## Nb<sub>2</sub>OsB<sub>2</sub> (niobium osmium boride) (P4/mnc)
r2SCAN results
imaginary dielectric function ε<sub>2</sub> (interband only) at 0.5 eV: 97
imaginary dielectric function ε<sub>2</sub> (interband only) at 0.75 eV: 56
imaginary dielectric function ε<sub>2</sub> (interband only) at 1 eV: 37
imaginary dielectric function ε<sub>2</sub> (interband only) at 1.25 eV: 30
imaginary dielectric function ε<sub>2</sub> (interband only) at 1.5 eV: 27
imaginary dielectric function ε<sub>2</sub> (interband only) at 2 eV: 25

## CeNiSi (cerium nickel silicide) (I4<sub>1</sub>md)
r2SCAN results
unscreened Drude plasma energy: 2.00 eV
smallest principal Drude plasma energy ħω_p: 1.49 eV
energy of the lowest plasmon mode: 14.59 eV
Q<sub>LSP</sub> (−ε′/ε″) at 633 nm: 0.18
solar absorptivity of the opaque material: 43 %
luminous transmittance T<sub>lum</sub> for a 10 nm thin film: 26 %

## intermetallic VNi<sub>2</sub>Ir<sub>8</sub> (C2/m)
r2SCAN results
mean Bader charge on vanadium atoms: 1.38 e
mean Bader charge on nickel atoms: 0.28 e
mean Bader charge on iridium atoms: -0.24 e

## Ba<sub>4</sub>PHS<sub>2</sub> (Imma)
r²SCAN+rVV10 shifted to the HSE06 gap results
static index of refraction (electronic only): 2.32
clamped-ion dielectric permittivity ε(∞): 5.40
refractive index at 589 nm: 2.57
long-wavelength Δn: 0.046
double refraction for 589 nm light: 0.310
E<sub>onset</sub> (direct absorption, α = 1/μm): 1.48 eV

## FrBaAs (Pnma)
r²SCAN+rVV10 results
electric field gradient V<sub>zz</sub> at As: 2.18 ×10²¹ V/m²
EFG asymmetry parameter η at the As site: 0.21
As quadrupolar coupling magnitude: 16.4 MHz
max. NQR freq. (As): 8.24 MHz

## Ru<sub>4</sub>Si<sub>3</sub> (ruthenium silicide) (Pnma)
r2SCAN results
Bader volume averaged over Ru sites: 15.1 Å3
Bader volume averaged over Si sites: 9.5 Å3

## RbAtCl<sub>4</sub> (I4/mcm)
r²SCAN + spin-orbit coupling results
valence-band spin-splitting energy: 0.00 meV
coefficient α of the SOC-induced valence-band spin splitting: 0.00 eV Å
conduction band spin-splitting energy: 0.00 meV
conduction-band spin-splitting constant α: 0.00 eV Å

## intermetallic Sr<sub>5</sub>Cu<sub>2</sub>Ga (I4/mcm)
r2SCAN results
unscreened plasma frequency: 2.00 eV
rms Fermi velocity ⟨v_F²⟩^(1/2): 2.82 ×10⁵ m/s
product of electrical resistivity ρ and carrier mean free path λ: 37.5 ×10⁻¹⁶ Ω m²
ω<sub>p</sub>,min: 1.97 eV
maximum Drude plasma frequency: 2.06 eV
resistivity–mean free path product along the best axis: 36.3 ×10⁻¹⁶ Ω m²

## Ti<sub>3</sub>PdAl<sub>2</sub>C (titanium palladium aluminum carbide) (Fd-3m)
r2SCAN results
reflectance (λ = 450 nm): 45 %
reflectance (λ = 550 nm): 46 %
reflectance (λ = 633 nm): 54 %
reflectance (λ = 650 nm): 55 %

## ZnV<sub>2</sub>Se<sub>4</sub> (zinc vanadium selenide) (I4<sub>1</sub>/amd)
r2SCAN results
V/N: 21.1 Å³ per atom

## Ti2AuO (Cmcm)
r2SCAN results
mean Bader charge on titanium atoms: 1.34 e
mean Bader charge on gold atoms: -1.17 e
mean Bader charge on oxygen atoms: -1.52 e

## Li<sub>10</sub>B<sub>14</sub>O<sub>25</sub>Cl<sub>2</sub> (F23)
r²SCAN shifted to the HSE06 gap results
E<sub>onset</sub> (direct absorption, α = 10/μm): 9.23 eV
coefficient of direct absorption for 589 nm light: 0.00 per μm
ideal solar cell efficiency for a 0.5 μm thick absorber with direct absorption only: 0.0 %

## RbHIF<sub>7</sub> (P-1)
r2SCAN results
n-type DOS effective mass: 7.2 m_e
effective density of states in the conduction band at 300 K: 4.9e+20 cm⁻³
energy separation between the two lowest conduction bands: 0.01 eV
hole effective mass m<sub>h</sub>*: 25 m_e
effective hole mass for density of states calculations: 17 m_e
N<sub>v</sub> at 300 K: 1.8e+21 cm⁻³

## intermetallic La<sub>3</sub>Au<sub>2</sub> (I4/mmm)
r2SCAN results
La 5d PDOS per atom integrated over occupied states: 2.2
mean energy of the filled lanthanum 5d states measured from the Fermi level: -1.79 eV
La 4f PDOS per atom integrated over occupied states: 0.2
mean energy of the filled lanthanum 4f states measured from the Fermi level: -1.66 eV
Au 5d PDOS per atom integrated over occupied states: 9.5
mean energy of the filled gold 5d states measured from the Fermi level: -4.84 eV

## Y<sub>3</sub>RuGe<sub>2</sub> (yttrium ruthenium germanide) (Pnma), 99Ru Mössbauer spectrum
r2SCAN results
isomeric shift of ruthenium referred to Ru metal: -0.12 mm/s
Ru quadrupole interaction eQV_zz: 1.11 mm/s
electric field gradient V<sub>zz</sub> at Ru: 14.4 ×10²¹ V/m²
EFG asymmetry parameter η at the Ru site: 0.38

## Pr<sub>3</sub>Al<sub>4</sub>Si<sub>6</sub> (praseodymium aluminum silicide) (P-3m1)
r2SCAN results
remark: metallic, and in good metals electrons carry most of the heat
B/G: 1.83
speed of longitudinal sound waves: 5.77 km s⁻¹
v<sub>t</sub>: 3.25 km s⁻¹
average sound velocity: 3.61 km s⁻¹
Θ<sub>D</sub>: 389 K
lower limit of lattice thermal conductivity: 0.89 W/(m·K)

## vanadium digermanide (I4/mmm)
r2SCAN results
heat of formation: -0.08 eV per atom

## aluminum niobate (C2/m)
r2SCAN results
m<sub>e</sub>*[010]: 1.1 m_e
m<sub>e</sub>* (10° from [100]): 2.4 m_e
effective electron mass at 10° to the ab-plane normal: 9.9 m_e

## Zr<sub>3</sub>Ni<sub>3</sub>As<sub>4</sub> (zirconium nickel arsenide) (I-43d)
HSE06 results
calculated VBM–CBM gap: 1.10 eV

## intermetallic YbGa<sub>5</sub> (I4/mmm)
r2SCAN results
Yb 5d PDOS per atom integrated over occupied states: 1.8
mean energy of the filled ytterbium 5d states measured from the Fermi level: -4.10 eV
Yb 4f PDOS per atom integrated over occupied states: 13.8
mean energy of the filled ytterbium 4f states measured from the Fermi level: -0.49 eV
Ga 4s PDOS per atom integrated over occupied states: 1.0
mean energy of the filled gallium 4s states measured from the Fermi level: -7.01 eV

## Ca<sub>2</sub>(SO<sub>3</sub>)(SO<sub>4</sub>) (P-1)
r2SCAN results
heat of formation: -2.30 eV per atom

## Tl2HoInI6 (R3)
r²SCAN+rVV10 results
average electron effective mass: 1.60 m_e

## Na<sub>2</sub>MgSnBr<sub>6</sub> (sodium magnesium tin bromide) (R3)
r²SCAN+rVV10 results
energy above hull (E<sub>hull</sub>): 46 meV per atom
cohesive energy: 3.08 eV per atom
theoretical density: 3.81 g/cm^3
formation energy per atom including spin-orbit coupling: -1.431 eV per atom

## Ag<sub>2</sub>Zn<sub>2</sub>TeO<sub>6</sub> (C2/m)
r2SCAN results
elastic tensor component C<sub>46</sub>: 0.3 GPa

## monoclinic MnAsF₂ (#6)
r²SCAN+U+rVV10 results
V/N: 18.4 Å³ per atom

## Er8CoGa3 (P63mc)
r2SCAN results
Bader volume averaged over Er sites: 19.5 Å3
Bader volume averaged over Co sites: 29.4 Å3
Bader volume averaged over Ga sites: 33.8 Å3

## Mg<sub>3</sub>CdTe<sub>4</sub> (magnesium cadmium telluride) (P-43m)
r²SCAN+rVV10 results
dE_g/dP: 83.6 meV/GPa
calculated hydrostatic deformation potential of the gap (dE_g/dlnV): -3.31 eV
calculated derivative of the smallest direct gap with respect to ln V: -3.31 eV
bulk modulus B: 39.6 GPa

## Na<sub>2</sub>Ni<sub>3</sub>Cl<sub>8</sub> (sodium nickel chloride) (R-3m)
r²SCAN+U results
n-type DOS effective mass: 13 m_e
effective density of states in the conduction band at 300 K: 1.2e+21 cm⁻³
energy separation to the next conduction band of the same spin: 0.01 eV
hole effective mass m<sub>h</sub>*: 3.1 m_e
effective hole mass for density of states calculations: 6.0 m_e
N<sub>v</sub> at 300 K: 3.7e+20 cm⁻³

## Sr<sub>3</sub>Fe<sub>2</sub>GeO<sub>9</sub> (P-3m1)
r²SCAN+U results
iron site moment: 3.54 μ_B

## PdPt<sub>2</sub>B<sub>2</sub> (palladium platinum boride) (Cc)
r2SCAN results
imaginary dielectric function ε<sub>2</sub> (interband only) at 0.5 eV: 7.2
imaginary dielectric function ε<sub>2</sub> (interband only) at 0.75 eV: 20
imaginary dielectric function ε<sub>2</sub> (interband only) at 1 eV: 23
imaginary dielectric function ε<sub>2</sub> (interband only) at 1.25 eV: 22
imaginary dielectric function ε<sub>2</sub> (interband only) at 1.5 eV: 20
imaginary dielectric function ε<sub>2</sub> (interband only) at 2 eV: 20

## LaCuZn3 (Cmcm)
r2SCAN results
Cu–Zn nearest-neighbor distance: 2.44 Å
La–Cu nearest-neighbor distance: 3.13 Å

## intermetallic Zn<sub>3</sub>Al<sub>2</sub> (R-3m)
r2SCAN results
worst-axis resistivity scaling figure of merit ρ<sub>0</sub> × λ: 9.20 ×10⁻¹⁶ Ω m²